Compound & Symmetry & Case & Theory & Remark & Unrelaxed formation energy [eV] & Change of net moment [μB] \\
\hline
Sn$_{13}$Ir$_4$Sr$_3$ & Pm$\bar{3}$n & neutral vacant Ir site, Ir-rich regime & r2SCAN & Another defect let the crystal relax to a form that is 3 meV per atom lower, so the crystal may be unstable, though in a metal so small a gain may come from the sampling of k-points & 2.35 & 0.0 \\